DFT (r2SCAN) run on monoclinic MgHfNbC [P2/c], superlattice with a 2 + 2 repeat finished: mean distance from Hf to its 3 nearest neighbours = 2.256 Å, mean distance from Nb to its 3 nearest neighbours = 2.182 Å